Ni5SnAs2 (Immm, #71)
functional: r²SCAN+rVV10
DOS near EF (about ±0.2 eV): 0.636 states/eV per atom

KClF6 (R-3m, #166), (11-20) plane strained biaxially by -0.8%
functional: r²SCAN
remark: doubtful
harmonic average of the effective mass of holes over crystal directions: 4.077 m0

titanium orthosilicate (Cmmm, #65)
functional: SevenNet-l3i5 (machine-learned potential)
formation energy: -2.77 eV per atom

TiCr2Ag9 (P4/mmm), on the lattice of TiCr2Pt9
functional: MACE-MPA-0 (machine-learned potential)
C44: 88.05 GPa
Poisson's ratio from the Hill-averaged bulk and shear moduli: 0.381
isotropic aggregate VP: 5.191 km/s
polycrystalline transverse sound velocity: 2.273 km/s
elastic Debye temperature θD: 308.3 K